{"formula": "Mg at the Σ3 (111)[1-10] symmetric tilt grain boundary in bcc Mo", "case": "1.45 solute atoms per nm²", "xc": "r²SCAN", "remark": "this method missed its lab check", "solute segregation energy from its most stable site in bulk Mo to the most favourable segregation site (negative for exothermic segregation) [eV]": -0.64}